DFT results

When the N dopant at the O site of amorphous In-Zn-O with cation ratio In:Zn = 5:1 (O site with Zn–O = 1.90 Å and In–O = 2.09, 2.22 Å before defect formation) is calculated with r2SCAN meta-GGA (remark: a learned potential made the glass; not checked against measurements, and a related check on crystals missed; a single hole may be bound too weakly; one site in one model; in a larger cell the conduction band may take its electrons), the effective electron correlation energy (U) is 0.38 eV. When a Ga atom (bonded to 5 O; 3.94 Å from the defect) at an O vacancy holding two H (charge 0; as two H on metals; the missing O was bonded to 3 Ga; nearest metals Ga at 1.6 Å, Ga at 1.8 Å, Ga at 2.7 Å, Ga at 2.8 Å and Ga at 3.4 Å) in Ga2O3 in the amorphous state is calculated with LAK on r2SCAN geometries (remark: such values missed their lab check; a learned potential made the glass), the ⁷¹Ga C_Q is -14.1 MHz.